r2SCAN+rVV10 predicts that monoclinic barium rhodium zinc nitride Ba2RhZnN (P21/m) has an imaginary part of the interband dielectric function at 3 eV of 8.5 and an imaginary part of the interband dielectric function at 5 eV of 3.9.
r2SCAN meta-GGA predicts that tetragonal intermetallic PtSn4 (P4/nbm) has an imaginary part of the interband dielectric function at 0.5 eV of 108, an imaginary part of the interband dielectric function at 0.75 eV of 73, an imaginary part of the interband dielectric function at 1 eV of 46, an imaginary part of the interband dielectric function at 1.25 eV of 47, an imaginary part of the interband dielectric function at 1.5 eV of 46 and an imaginary part of the interband dielectric function at 2 eV of 31.
r2SCAN meta-GGA gives tetragonal intermetallic Ti2VPt (P42/mmc) an imaginary part of the interband dielectric function at 0.5 eV of 81, an imaginary part of the interband dielectric function at 0.75 eV of 50, an imaginary part of the interband dielectric function at 1 eV of 53, an imaginary part of the interband dielectric function at 1.25 eV of 52, an imaginary part of the interband dielectric function at 1.5 eV of 50 and an imaginary part of the interband dielectric function at 2 eV of 26.
r2SCAN+rVV10 gives tetragonal Ba2Sc2Ge2O (I4/mmm) an imaginary part of the interband dielectric function at 0.5 eV of 17, an imaginary part of the interband dielectric function at 0.75 eV of 19, an imaginary part of the interband dielectric function at 1 eV of 14, an imaginary part of the interband dielectric function at 1.25 eV of 12, an imaginary part of the interband dielectric function at 1.5 eV of 13 and an imaginary part of the interband dielectric function at 2 eV of 9.8.
r2SCAN meta-GGA predicts that cubic copper tin sulfide CuSn4S8 (F-43m) has an imaginary part of the interband dielectric function at 0.5 eV of 0.74, an imaginary part of the interband dielectric function at 0.75 eV of 0.71, an imaginary part of the interband dielectric function at 1 eV of 0.04, an imaginary part of the interband dielectric function at 1.25 eV of 0.01, an imaginary part of the interband dielectric function at 1.5 eV of 0.85 and an imaginary part of the interband dielectric function at 2 eV of 2.5.
r2SCAN meta-GGA gives SrMgAgZn2 (Imm2) an imaginary part of the interband dielectric function at 3 eV of 5.1 and an imaginary part of the interband dielectric function at 5 eV of 2.8.
r2SCAN meta-GGA predicts that Sc2ZrPd4Si4 (Immm) has an imaginary part of the interband dielectric function at 0.5 eV of 36, an imaginary part of the interband dielectric function at 0.75 eV of 20, an imaginary part of the interband dielectric function at 1 eV of 21, an imaginary part of the interband dielectric function at 1.25 eV of 28, an imaginary part of the interband dielectric function at 1.5 eV of 25 and an imaginary part of the interband dielectric function at 2 eV of 18.
r2SCAN meta-GGA predicts that monoclinic intermetallic Ca3AuGa3 (C2/m) has an imaginary part of the interband dielectric function at 3 eV of 6.9 and an imaginary part of the interband dielectric function at 5 eV of 5.9.